{"compound": "TiRuCN", "space_group": "R-3m", "method": "DFT (r2SCAN)", "density [g/cm³]": 7.178, "mean distance to the nearest neighbour [Å]": 2.081, "lattice constant a [Å]": 3.128, "lattice constant c [Å]": 28.66, "mean distance from the Ru site to its 6 nearest neighbours [Å]": 2.203}
{"compound": "La2AgZn3", "space_group": "P-6m2", "method": "DFT (PBEsol)", "density [g/cm³]": 7.306, "mean distance to the nearest neighbour [Å]": 2.854, "lattice constant a [Å]": 4.635, "lattice constant c [Å]": 7.107, "mean distance from the Zn site to its first shell of neighbours [Å]": 2.989}
{"compound": "Mn2 Os1 Si1", "space_group": "F-43m, no. 216", "method": "DFT (r2SCAN)", "remark": "not the ground state; doubtful: the run may have ended in a false, metastable or unconverged electronic or spin state", "density [g/cm³]": 10.20, "mean distance to the nearest neighbour [Å]": 2.589, "lattice constant a [Å]": 5.979, "mean distance from the Os site to its 8 nearest neighbours [Å]": 2.589}
{"compound": "Al1 Mo4 Nb1", "space_group": "P-3m1, no. 164", "method": "DFT (r2SCAN)", "density [g/cm³]": 8.782, "mean distance to the nearest neighbour [Å]": 2.706, "lattice constant a [Å]": 4.483, "lattice constant c [Å]": 5.472, "mean distance from the Al site to its 8 nearest neighbours [Å]": 2.769}
{"compound": "Cs3SeO4F", "space_group": "P-43m", "method": "hybrid DFT (HSE06)", "density [g/cm³]": 4.114, "mean distance to the nearest neighbour [Å]": 2.267, "lattice constant a [Å]": 6.094, "mean distance from the Se site to its 4 nearest neighbours [Å]": 1.642}
{"compound": "Cl2 Ge1 Hg1 O2 Sn1", "space_group": "Cm, no. 8", "method": "DFT (PBEsol)", "density [g/cm³]": 5.827, "β of the conventional cell [°]": 128.1}
{"compound": "Fe1 P1 V1", "space_group": "P63/mmc, no. 194", "method": "DFT (PBEsol)", "density [g/cm³]": 6.957, "mean distance to the nearest neighbour [Å]": 2.332, "lattice constant a [Å]": 3.936, "lattice constant c [Å]": 4.903, "mean distance from the P site to its 11 nearest neighbours [Å]": 2.474}
{"compound": "ordered Sr0.5Ca0.5I2", "space_group": "Cmmm, no. 65", "method": "DFT (r2SCAN)", "density [g/cm³]": 3.827, "mean distance to the nearest neighbour [Å]": 3.171, "lattice constant a [Å]": 10.72, "lattice constant b [Å]": 10.73, "lattice constant c [Å]": 4.791, "mean distance from the I site to its 3 nearest neighbours [Å]": 3.216}
{"compound": "As1 Ca1 Mg1 N3", "space_group": "P21, no. 4", "method": "DFT (r2SCAN)", "density [g/cm³]": 3.745, "mean distance to the nearest neighbour [Å]": 1.920, "lattice constant a [Å]": 6.004, "lattice constant b [Å]": 5.114, "lattice constant c [Å]": 6.028, "β of the conventional cell [°]": 119.7}
{"compound": "Ag1 Ga1 Hg2 S2 Se2", "space_group": "Cm, no. 8", "method": "DFT (r2SCAN)", "density [g/cm³]": 6.523, "mean distance to the nearest neighbour [Å]": 2.444, "lattice constant a [Å]": 15.13, "lattice constant b [Å]": 4.089, "lattice constant c [Å]": 7.168, "β of the conventional cell [°]": 113.1}
{"compound": "Ag1 In2 Zn1", "space_group": "P4mm, no. 99", "method": "DFT (r2SCAN)", "density [g/cm³]": 8.089, "mean distance to the nearest neighbour [Å]": 2.897, "lattice constant a [Å]": 3.097, "lattice constant c [Å]": 8.625, "mean distance from the In site to its first shell of neighbours [Å]": 3.236}
{"compound": "Al2 Ga2 Sr1 Zn2", "space_group": "R-3m, no. 166", "method": "DFT (r2SCAN)", "density [g/cm³]": 4.950, "mean distance to the nearest neighbour [Å]": 2.715, "lattice constant a [Å]": 4.409, "lattice constant c [Å]": 24.61, "mean distance from the Al site to its 10 nearest neighbours [Å]": 2.796}